crystal	space group	system	method	density of states within about 0.2 eV of the Fermi level [states/eV per atom]
Ru$_{3}$CuAl$_{2}$ (10-10) surface	P-3m1, #164	3.6 Å film	HSE12s	0.561